r²SCAN run on low-density amorphous InGaZnO4 (5.24 g/cm³), O atom (bonded to 3 In; 4.00 Å from the defect) at interstitial H (charge +1; as a hydroxyl; nearest metals Ga at 2.5 Å, Zn at 2.5 Å, Zn at 2.9 Å, In at 3.1 Å and In at 3.4 Å) (remark: such values missed their lab check; a learned potential made the glass; the sign means little, as η is near 1) finished: quadrupole coupling C_Q of ¹⁷O = -4.92 MHz, field-gradient asymmetry η = 0.97